{"compound": "amorphous-phase TiO2", "system": "reaction Ti-O + CH3OH → Ti-OCH3 + H-O of one molecule with one Ti-O bond, at one 1.95 Å bond picked as typical, with the attacked Ti bonded to 6 O, and the leaving O to 3 Ti at angles of 107° and 135° to the bond, with the molecule beside it, before it reacts", "method": "r2SCAN+rVV10", "remark": "a learned potential made the glass; other bonds change too", "Ti–O distance for the scissile bond (attacked to departing atom) [Å]": 2.06, "Ti···O separation of the attacked centre and the guest molecule's O [Å]": 4.32, "distance of the transferred hydrogen atom from the molecule's oxygen atom [Å]": 1.02, "distance of the transferred hydrogen atom from the leaving oxygen atom [Å]": 3.90}